When Cu3NiO6 (space group R-3) is calculated with r2SCAN+U, the largest local moment is 1.04 μ_B, the spontaneous magnetization is 0.12 T and the spin polarization ratio at the Fermi energy (absolute value) is 100 %.
When monoclinic MoY3N5 (space group P21/m) is calculated with HSE06 hybrid DFT, the calculated band gap is 2.25 eV.